Computed values

tetragonal RbNaCdTe₂ (space group I4̄m2); r2SCAN; total magnetic moment per atom: 0.0 μB/atom
cubic LiBa₂CuF₆ (space group Fm3̄m); r2SCAN; total magnetic moment per atom: 0.0 μB/atom
orthorhombic GaTeBr (space group Pnnm); r2SCAN+D4; total magnetic moment per atom: 0.0 μB/atom
tetragonal Sr₃FeSbO₇ (space group I4mm); r2SCAN+U; total magnetic moment per atom: 0.0 μB/atom
monoclinic KLi(N₃)₂ (space group C2/c); r2SCAN; total magnetic moment per atom: 0.0 μB/atom
trigonal FeBe₃ (space group P3m1); r2SCAN; total magnetic moment per atom: 0.0 μB/atom
monoclinic NaFeIr₂O₈ (space group C2/c); r2SCAN+U; total magnetic moment per atom: 0.0 μB/atom
cubic Cs₂HgS (space group Fm3̄m); PBE; total magnetic moment per atom: 0.0 μB/atom
Fe5Co8Ga3 (space group Pm-3m); r2SCAN; total magnetic moment per atom: 1.6 μB/atom
tetragonal BaSrF₄ (space group P4/mmm); r2SCAN; total magnetic moment per atom: 0.0 μB/atom
PdTiF6 (space group R-3); HSE06; total magnetic moment per atom: 0.0 μB/atom
KBaHgBi (space group F-43m); PBE; total magnetic moment per atom: 0.0 μB/atom
LaAg3(PO4)3 (space group Fm-3c); r2SCAN; total magnetic moment per atom: 0.0 μB/atom
tetragonal K₂Li₃InTe₄ (space group P4₂/nnm); HSEsol; total magnetic moment per atom: 0.0 μB/atom
tetragonal YCoIn₅ (space group P4/mmm); PBE; total magnetic moment per atom: 0.0 μB/atom
tetragonal SmZn₂Al₂ (space group I4/mmm); PBE (remark: 4f moments left out); total magnetic moment per atom: 0.0 μB/atom